Compound	Case	Method	Remark	Quadrupole coupling C_Q of ¹⁷O [MHz]
a-InGaZnO4 (low density, 5.24 g/cc)	O atom (bonded to 1 Ga and 2 Zn; 3.89 Å from the defect) at an O vacancy (charge 0; the missing O was bonded to 1 In and 3 Zn; nearest metals Zn at 1.8 Å, In at 1.9 Å, Zn at 2.3 Å and Zn at 2.7 Å)	LAK on r²SCAN geometries	such values missed their lab check; a learned potential made the glass	3.95